r²SCAN+rVV10 run on W-substituted orthorhombic Pca2_1 Hf0.5Zr0.5O2 (W on 6.25% of cation sites) compensated by vacancies on 3.12% of cation sites, stress-free, single Zr15Hf14W2O64 special quasirandom structure, collective polarization reversal through the nonpolar tetragonal intermediate (remark: this method missed its lab check; the tetragonal structure is distorted; real films switch at far lower fields) finished: intrinsic coercive field from the path's steepest slope (forward) = 11.9 MV/cm, intrinsic coercive field from the path's steepest slope (backward) = 11.3 MV/cm
r²SCAN run on P21/c-phase HfO2 with an uncompensated oxygen-vacancy concentration of 4.69% of oxygen sites, fully relaxed Hf32O61 supercell (remark: not checked against measurements) finished: shortest edge of the pseudocubic cell = 5.107 Å, middle edge of the pseudocubic cell = 5.180 Å, longest edge of the pseudocubic cell = 5.272 Å
r²SCAN on r²SCAN+rVV10 geometries run on hydrogen-free a-SiOC containing 9 at.% carbon (Si42C10O64 cell), one He atom, deepest energy well in a single cell, centered 3.03 Å from the closest atom of the undisturbed matrix, with a closest contact of 3.03 Å between He and O (remark: not checked against measurements; the glass is a bond-switching model) finished: solution energy (from the free gas, negative if bound) = 0.00 eV
ωB97X-D3(BJ) run on gaseous BBr2OCH3 finished: dipole moment = 2.57 D